crystal, symmetry, system, method, remark, result
Rb2MgHgF6, Fm-3m, -, DFT-PBEsol, -, bulk modulus B_0 65 GPa
LaIrZn, P-6m2, -, DFT-PBEsol, doubtful, average electron speed at the Fermi level 3.687 10⁵ m/s
ScYN2, Pmmn, -, PET-OMat-S (machine-learned potential), -, bulk modulus B_0 171 GPa
Hf3V2CN4, P3m1, -, DFT-r2SCAN, doubtful: it includes the strain energy of another functional's geometry, formation enthalpy -1.07 eV/atom
WRu3, Pmmn, -, MACE-MPA-0 (machine-learned potential), without LO-TO splitting, highest Γ-point phonon frequency 186 cm⁻¹
Ag2HfWO6, R-3, -, DFT (LDA), -, average volume per atom 11.8 A^3/atom
LiHfIrSi, F-43m, -, HLE17, -, calculated energy band gap 1.72 eV
MgScAu2, Fm-3m, -, DFT (LDA), -, formation enthalpy -0.83 eV/atom
ordered Mg0.4Hg0.6Se0.6Te0.4, R3m, -, DFT-r2SCAN, without LO-TO splitting, highest Γ-point phonon frequency 306 cm⁻¹
Mg2CoSn, P63/mmc, -, DFT-HSE06, -, density of states within about 0.2 eV of the Fermi energy 0.392 states/eV per atom; arithmetic mean of the Voigt and Reuss shear moduli 44.62 GPa; Hill Young's modulus E_H 113.2 GPa; elastic modulus C11 162.8 GPa; elastic modulus C12 90.32 GPa; elastic modulus C13 37.30 GPa
BaAu2BAs, I4mm, -, DFT-PBEsol, -, formation enthalpy -0.23 eV/atom
ordered In0.5Al0.5P, I-42d, biaxially strained by +1.5% in the (001) plane, GFN1-xTB (tight binding), -, E_strain 3.006 meV per atom; average in-plane stress (σ_xx + σ_yy)/2 (tensile > 0) 1.326 GPa
SrSn2Te3, C2/m, -, MACE-MPA-0 (machine-learned potential), -, average volume per atom 34.9 A^3/atom
YZr2Rh, P4mm, -, MACE-MPA-0 (machine-learned potential), -, arithmetic mean of the Voigt and Reuss shear moduli 32.03 GPa; Hill Young's modulus E_H 84.79 GPa; elastic modulus C11 153.6 GPa; elastic modulus C12 54.90 GPa; elastic modulus C13 61.83 GPa; elastic modulus C33 85.16 GPa
ordered LaGe0.5Si0.5, Pmc21, -, r2SCAN+SOC, -, average volume per atom 26.4 A^3/atom
Mg2CdZnSe4, Amm2, -, DFT-r2SCAN, -, average volume per atom 26.0 A^3/atom
Nb3Sn (triniobium tin), Pm-3n, cell parameters taken from Mo3Sn, DFT-r2SCAN, -, average distance from each atom to its closest neighbor 2.622 Å; Nb-site bond length averaged over the 14 nearest neighbours 2.959 Å
L10 VPt, -, -, HSE12s, -, calculated energy band gap 0.00 eV
Sc2BiSbO8, Immm, -, HISS+SOC, -, calculated energy band gap 3.48 eV
RuCuIr2, Fm-3m, -, DFT-r2SCAN, doubtful: two programs disagree under PBEsol, net magnetic moment μ 0.78 μB per atom
NaInSnF6, P312, -, DFT-r2SCAN, -, calculated minimum vertical band gap 3.540 eV
La2CuSi, Fm-3m, -, DFT-HSE06, doubtful: it includes the strain energy of another functional's geometry, formation enthalpy -0.44 eV/atom
BaYS2F, P4/mmm, -, DFT-r2SCAN, -, formation enthalpy -2.99 eV/atom
ordered W0.5Mo0.5Pt, I4/mmm, -, LAK, -, formation enthalpy -0.19 eV/atom